Simulation summary

According to r2SCAN, orthorhombic PVO4 [Cmcm, #63] (ferromagnetically ordered) has a magnetic moment per atom of 0.3 μB per atom.

At the r2SCAN level, Ca2Mg2Fe9O17 [P1, #1] shows a magnetic moment per atom of 0.5 μB per atom.